First-principles data

At the r2SCAN with hybrid band edges level, the 4H-SiC/amorphous Si0.9Y0.1O1.95 interface (remark: a learned potential made the glass) shows a valence band offset (barrier for holes) of 2.754 eV.
According to r2SCAN meta-GGA, the P-for-Ge or P-for-Si substitution at the heterointerface of SiO2 on (001)-oriented Si0.75Ge0.25 (0.83×10¹⁴ per cm²) (remark: a nearly equal site gives another shift; an idealized interface; this method failed its lab check) has a segregation energy from bulk Si0.75Ge0.25 of -0.16 eV.
At the r2SCAN+rVV10 level, NiB(010) [Cmcm]/Sb2TeSe2(0001) [R3m] (remark: this method failed a lab check: work of separation) shows a work of separation of 0.69 J m-2.
According to r2SCAN+rVV10, C(100) [Fd-3m]/BaO(100) [Fm-3m] has a shortest interatomic distance across the interface of 1.40 Å.